First-principles data

ZnGeO3 in Amm2
functional: r²SCAN shifted to the HSE06 gap
refractive index n along [100] at λ = 589 nm: 1.76
nb(589 nm): 1.76
refractive index nc at 589 nm: 1.68

KLiBiF6 in P-31c
functional: r²SCAN shifted to the HSE06 gap
ordinary index no at 589 nm (E ⊥ c): 1.57
refractive index nc at 589 nm: 1.53

TlCeSe2 in R-3m
functional: r²SCAN+rVV10 shifted to the HSE06 gap
ordinary index no at 589 nm (E ⊥ c): 2.73
refractive index nc at 589 nm: 2.70

K2CdBiH in P2_1/m
functional: r²SCAN+rVV10 shifted to the HSE06 gap
index of refraction at 37° to the a-axis for a wavelength of 589 nm: 3.00
refractive index at 589 nm at 19° to the c axis: 3.69
nb(589 nm): 4.45

Zn2MnSe3 in Cc
functional: r²SCAN shifted to the HSE06 gap
index of refraction at 11° to the a-axis for a wavelength of 589 nm: 2.60
n (λ = 589 nm, E at 11° to b): 2.60
refractive index n for 589 nm light polarised almost normal to the a–b plane: 2.61

Gd211 in Pnma
functional: r²SCAN shifted to the HSE06 gap
refractive index n along [100] at λ = 589 nm: 2.14
nb(589 nm): 2.11
refractive index nc at 589 nm: 2.03

Rb2CuAsO4 in P21/m
functional: r²SCAN shifted to the HSE06 gap
index of refraction at 13° to the a-axis for a wavelength of 589 nm: 1.69
refractive index at 589 nm at 22° to the c axis: 1.70
nb(589 nm): 1.77

CsFeF4 in P4/nmm
functional: r²SCAN+U shifted to the HSE06 gap
ordinary index no at 589 nm (E ⊥ c): 1.57
refractive index nc at 589 nm: 1.60

Fr2RbTaPo4 in I-42m
functional: r²SCAN+rVV10 shifted to the HSE06 gap
ordinary index no at 589 nm (E ⊥ c): 2.90
refractive index nc at 589 nm: 2.91

C2H5Li2NO6S in Pna2_1
functional: r²SCAN+rVV10 shifted to the HSE06 gap
refractive index n along [100] at λ = 589 nm: 1.55
nb(589 nm): 1.57
refractive index nc at 589 nm: 1.63

C22H26CuF6N6O2Si in P-1
functional: r²SCAN+rVV10 shifted to the HSE06 gap
index of refraction at 42° to the a-axis for a wavelength of 589 nm: 1.52
index of refraction at 54° to the a-axis for a wavelength of 589 nm: 1.80
refractive index at 589 nm at 33° to the c axis: 1.92

Cs2CeSc2Se6 in C2/m
functional: r²SCAN+rVV10 shifted to the HSE06 gap
index of refraction at 589 nm for light polarized perpendicular to the ab-plane: 2.36
nb(589 nm): 2.84
refractive index n along [100] at λ = 589 nm: 2.85

AgHgI2 in P-1
functional: r²SCAN+rVV10 shifted to the HSE06 gap
refractive index at 589 nm at 49° to the c axis: 2.32
index of refraction at 38° to the a-axis for a wavelength of 589 nm: 2.42
n (λ = 589 nm, E at 31° to b): 3.14

C7H9BO3 in P2_1/c
functional: r²SCAN+rVV10 shifted to the HSE06 gap
index of refraction at 4° to the a-axis for a wavelength of 589 nm: 1.63
nb(589 nm): 1.77
refractive index n for 589 nm light polarised almost normal to the a–b plane: 1.98

CsTiI2Cl in Cmcm
functional: r²SCAN+U+rVV10 shifted to the HSE06 gap
refractive index n along [100] at λ = 589 nm: 1.98
nb(589 nm): 1.94
refractive index nc at 589 nm: 2.01

Cs2SrPbBr6 in P4/mmm
functional: r²SCAN+rVV10 shifted to the HSE06 gap
ordinary index no at 589 nm (E ⊥ c): 1.99
refractive index nc at 589 nm: 1.87

Cs2KGa3F12 in R-3m
functional: r²SCAN shifted to the HSE06 gap
ordinary index no at 589 nm (E ⊥ c): 1.45
refractive index nc at 589 nm: 1.46

C9H6O4 in P2_1/c
functional: r²SCAN+rVV10 shifted to the HSE06 gap
index of refraction at 10° to the a-axis for a wavelength of 589 nm: 1.54
refractive index at 589 nm at 32° to the c axis: 2.02
nb(589 nm): 2.02

C20H12B2Br2 in P2_1/c
functional: r²SCAN+rVV10 shifted to the HSE06 gap
index of refraction at 21° to the a-axis for a wavelength of 589 nm: 1.85
nb(589 nm): 2.37
refractive index at 589 nm at 24° to the c axis: 2.78

Rb2OsCl5F in I4mm
functional: r²SCAN+rVV10 shifted to the HSE06 gap
ordinary index no at 589 nm (E ⊥ c): 1.88
refractive index nc at 589 nm: 1.87

RbMnScSe3 in Cmcm
functional: r²SCAN+rVV10 shifted to the HSE06 gap
refractive index n along [100] at λ = 589 nm: 2.75
nb(589 nm): 2.39
refractive index nc at 589 nm: 2.81

K3AsO3S in R3c
functional: r²SCAN shifted to the HSE06 gap
ordinary index no at 589 nm (E ⊥ c): 1.67
refractive index nc at 589 nm: 1.77

FrGa3 in I-4m2
functional: r²SCAN shifted to the HSE06 gap
ordinary index no at 589 nm (E ⊥ c): 4.20
refractive index nc at 589 nm: 5.58

fluorosulfuryl azide in Cc
functional: r²SCAN+rVV10 shifted to the HSE06 gap
refractive index n for 589 nm light polarised almost normal to the a–b plane: 1.49
nb(589 nm): 1.62
index of refraction at 9° to the a-axis for a wavelength of 589 nm: 1.89

Na3ZrV2Se6 in C2/m
functional: r²SCAN shifted to the HSE06 gap
refractive index at 589 nm at 15° to the c axis: 2.56
index of refraction at 30° to the a-axis for a wavelength of 589 nm: 2.60
n (λ = 589 nm, E at 28° to b): 3.09

CaLaAgTeSe2 in Cmcm
functional: r²SCAN+rVV10 shifted to the HSE06 gap
refractive index n along [100] at λ = 589 nm: 2.96
nb(589 nm): 2.99
refractive index nc at 589 nm: 2.93

Rb2CuP in Cmcm
functional: r²SCAN+rVV10 shifted to the HSE06 gap
refractive index n along [100] at λ = 589 nm: 2.44
nb(589 nm): 2.84
refractive index nc at 589 nm: 3.01

GdPS in Pnma
functional: r²SCAN shifted to the HSE06 gap
refractive index n along [100] at λ = 589 nm: 3.69
nb(589 nm): 3.83
refractive index nc at 589 nm: 3.26

Cs3AgF6 in I4/mmm
functional: r²SCAN shifted to the HSE06 gap
ordinary index no at 589 nm (E ⊥ c): 1.75
refractive index nc at 589 nm: 1.51

Sr6BiAl(BO3)6 in R-3
functional: r²SCAN shifted to the HSE06 gap
ordinary index no at 589 nm (E ⊥ c): 1.79
refractive index nc at 589 nm: 1.82

KMgRhF6 in Imma
functional: r²SCAN shifted to the HSE06 gap
refractive index n along [100] at λ = 589 nm: 1.53
nb(589 nm): 1.59
refractive index nc at 589 nm: 1.50

Gd2MgO2Se2 in P4_2/nmc
functional: r²SCAN shifted to the HSE06 gap
ordinary index no at 589 nm (E ⊥ c): 2.43
refractive index nc at 589 nm: 2.32